First-principles data

When Li2SrZrO4 (I-42m) is calculated with r²SCAN shifted to the HSE06 gap, the direct absorption edge (α = 1 μm⁻¹) is 6.69 eV, the theoretical blueshift of the absorption onset from the bandgap is 0.65 eV, the direct absorption edge (α = 10 μm⁻¹) is 7.03 eV, the linear absorption coefficient (direct transitions, 589 nm) is 0.00 per μm and the ideal solar cell efficiency η (thickness L = 0.5 μm, direct absorption) is 0.0 %.